DFT results

compound	space group	theory	remark	result
GePb5C2	R3m	HSE06	-	cell volume per atom 25.1 A^3/atom
HfLiNO	Pmmn	TASK	doubtful	direction-averaged hole mass m_h (harmonic mean) 0.420 m_0